[LAK on r²SCAN geometries] R-3c α-Ga2O3 with 1.56% Sn_Ga (Sn concentration 6.5×10²⁰ cm⁻³), neutral dopants on a regular lattice, r2SCAN cell of the dopant-free crystal, SOC off (remark: the same calculation in HSE06 missed its lab check): electron optical mass parallel to c for the rigid-band host at equal carrier concentration = 0.389 m₀, optical effective mass normal to c of the undoped host at the same electron density in the rigid-band approximation = 0.371 m₀
[TASK on r²SCAN geometries] Si3Ge (P-4m2) doped with gallium to 1.9×10²⁰ cm⁻³ (1.56% of the germanium sites), chemically ordered alloy, periodic neutral impurities, r2SCAN lattice of the undoped host, spin-orbit coupling neglected (remark: the same calculation in HSE06 missed its lab check): c-axis optical mass m*_opt (undoped host, rigid bands, same hole concentration) = 0.283 m₀, Drude optical mass transverse to c for the rigid valence bands of the undoped host with the same number of holes = 0.288 m₀